Computed values

We ran PBEsol on tetragonal Ba2Pt3AgSn4 intermetallic (P-4m2, no. 115) and found that its density of states within about 0.2 eV of the Fermi energy is 0.497 states/eV per atom.
We ran WC on cubic sodium rhodium arsenide (NaRhAs) (P213, no. 198) and found that its density of states within about 0.4 eV of the Fermi energy is 0.620 states/eV per atom.